First-principles data

formula, symmetry, case, functional, remark, mean Li–host binding energy [eV], average open-circuit voltage (OCV) for full lithium removal [V], ΔV/V0 on Li insertion (V0 = volume of the Li-free host) [%], energy above the convex hull of competing phases for the host emptied of all lithium [meV per atom]
LiSmCu2P2, P-3m1, element: Li, DFT-r2SCAN, 4f levels left out, 1.34, 1.34, 6.2, -5